First-principles data

hybrid DFT (HSE06) predicts that NiZnMgO₃ [P3m1, no. 156] has a theoretical band gap of 4.05 eV.